Simulation summary

| formula | symmetry | theory | K0 [GPa] |
|---|---|---|---|
| HgCo₂Gd₂ | Cmmm, orthorhombic | r²SCAN | 73 |
| Mo₂As₃ | C2/m, monoclinic | r²SCAN | 124 |
| Al₂K₃As₃ | P2₁/m, monoclinic | r²SCAN | 20 |
| Al₃₁GaN₃₂ | P-43m, cubic | r²SCAN | 210 |
| Al₄MnHgSe₈ | P-4, tetragonal | r²SCAN | 39 |
| Ag₄NaF₅ | I4/m, tetragonal | r2SCAN+rVV10 | 74 |
| tristrontium aluminate (Sr₃Al₂O₆) | R-3m, rhombohedral | r²SCAN | 104 |
| In₂Zn₃F₈ | C2/m, monoclinic | r2SCAN+rVV10 | 23 |